Hf3TiN4Br4 (Pm) / r²SCAN0+SOC (remark: doubtful: it includes the strain energy of another functional's geometry) / TiNBr–HfNBr mixing energy (R-3m endmembers as reference): 13.96 meV atom⁻¹